First-principles data

1. Cu$_2$O in Pn$\bar{3}$m, no. 224, C$_\text{O}$ center: DFT (r2SCAN) Bader charge of the C atom in charge state +2 0.24 e, Bader charge of the C atom in charge state +1 0.17 e, Bader charge of the C atom in charge state -1 -0.95 e, Bader charge of the C atom in charge state -2 -1.00 e